First-principles data

PBEsol+U predicts that TaV2MoO6 (tantalum vanadium molybdenum oxide) (R3) (remark: doubtful: the cells may differ in a second way, such as a distortion that only some of them made, so their differences needn't come from the stated change) has a magnetization M of 0.5 μB/atom.
optB88-vdW predicts that Zr4FeIr3 intermetallic (I4/mmm) has a magnetization M of 0.2 μB/atom.
PBEsol predicts that hexagonal Mn5Ge3 (-1.2% biaxial strain in the (0001) plane) has a magnetization M of 1.5 μB/atom. As measured, unstrained Mn5Ge3 (Mn5Si3 type, P63/mcm) has a saturation moment per atom of 1.56 μB.
WC gives Fe3Zn intermetallic (Fm-3m) a magnetization M of 1.7 μB/atom.
HLE16 predicts that CuMnPO5 (P-1) has a magnetization M of 0.1 μB/atom.
r2SCAN gives HfFeBC (P4/nmm) (remark: not the ground state) a magnetization M of 0.4 μB/atom.
OFR2 predicts that Co8NiAg intermetallic (P3m1) has a magnetization M of 1.4 μB/atom.
PBEsol gives CaCo5 intermetallic (P6/mmm) (+3.6% shear strain between [11-20] and [1-100]) a magnetization M of 1.3 μB/atom.
MS-PBEl predicts that LaMn2GeSi (I4mm) (+1% biaxial strain in the (001) plane) has a magnetization M of 0.9 μB/atom.
PBEsol predicts that Ti4FeCo3 (I4/mmm) (I4/mmm order with 42% unlike pairs) has a magnetization M of 0.3 μB/atom.
optB88-vdW gives CuMoO4 (Cmcm) (+2.4% uniaxial strain along [100], other dimensions held) a magnetization M of 0.2 μB/atom.
PBEsol predicts that CaCoF5 (calcium cobalt fluoride) (C2/m) (-3% biaxial strain in the (001) plane, other dimensions held) (remark: doubtful: the cell isn't fully relaxed) has a magnetization M of 0.0 μB/atom.